Calculated properties

amorphous InGaZnO4, O atom (bonded to 1 In, 1 Ga and 1 Zn; 2.73 Å from the defect) at interstitial H (charge -1; as H on metal; nearest metals Zn at 1.6 Å, In at 2.0 Å, Zn at 2.5 Å, Zn at 2.5 Å and Ga at 3.0 Å) by r²SCAN (remark: such values missed their lab check; a learned potential made the glass; usually not the lowest form at this charge; the sign means little, as η is near 1) -> quadrupole coupling C_Q of ¹⁷O -4.59 MHz, field-gradient asymmetry η 0.92
amorphous In-Ga-Zn-O (In:Ga:Zn = 3:1:2), O atom (bonded to 2 In and 1 Ga; 3.41 Å from the defect) at interstitial H (charge -1; as a hydroxyl; nearest metals Ga at 2.4 Å, In at 2.6 Å, In at 2.7 Å, Zn at 3.3 Å and In at 3.6 Å) by LAK on r2SCAN geometries (remark: such values missed their lab check; a learned potential made the glass; it may ionize in a larger cell; metals trap two of the electrons, and in HSE06 such forms are almost never as stable as charge +1) -> quadrupole coupling C_Q of ¹⁷O 4.69 MHz
amorphous In-Ga-Zn-O (In:Ga:Zn = 5:1:6), O atom (bonded to 2 In, 1 Ga and 1 Zn; 3.15 Å from the defect) at an O vacancy (charge 0; the missing O was bonded to 4 In; nearest metals In at 1.5 Å, In at 2.1 Å, In at 2.2 Å, In at 2.6 Å and Zn at 3.7 Å) by LAK on r2SCAN geometries (remark: such values missed their lab check; a learned potential made the glass; the sign means little, as η is near 1) -> quadrupole coupling C_Q of ¹⁷O -1.94 MHz